Calculations on NbAu₂Co (P4/mmm) with HSE06 (remark: doubtful: the cell isn't fully relaxed) yield a K0 of 153 GPa.
With r2SCAN, we obtain for In₄AlP₃Bi₂ (I-4m2) a K0 of 54 GPa.
Calculations on Cd₃Y₃RhCuZn (P-62c) with MACE-MPA-0 (machine-learned potential) yield a K0 of 71 GPa.
Calculations on IrSbP (P21/c) with SevenNet-0 (machine-learned potential) yield a K0 of 121 GPa.
Calculations on ordered AlSb₀.₈₇₅As₀.₁₂₅ (Fmm2) with PET-OMAD-S+D3(BJ) (machine-learned potential) yield a K0 of 56 GPa.
Calculations on Pt₄Ag₃ (I4/mmm) with SevenNet-l3i5 (machine-learned potential) yield a K0 of 179 GPa.
Calculations on Ti₃MnS₆ (R-3) with MACE-MPA-0 (machine-learned potential) yield a K0 of 55 GPa.
Calculations on Ni₃Fe (P6₃/mmc) with EAM (force field) yield a K0 of 241 GPa.
With PET-OMAD-S (machine-learned potential), we obtain for GaB₃P₂Sb₂ (Amm2) a K0 of 105 GPa.
Calculations on half-Heusler ZrPdPb (F-43m) with HSE06 yield a K0 of 122 GPa.
Calculations on Lu2TeS (R3m) with PBEsol yield a K0 of 90 GPa.
With PET-OMat-S (machine-learned potential), we obtain for MgTaCoAu (P4mm) a K0 of 85 GPa.